We ran MACE-MPA-0 (machine-learned potential) on a neutral native Ba interstitial (Baᵢ) in Ba₄PtO₆ [R-3c, no. 167] (44-atom cell, from the pure elements) and found that its E_f is 2.55 eV.
We ran PET-MAD-S 1.6 (machine-learned potential) on Y6GaAs2 [P-62m] and found that its lowest zone-centre optic mode frequency (negative when imaginary) is 62.62 cm⁻¹.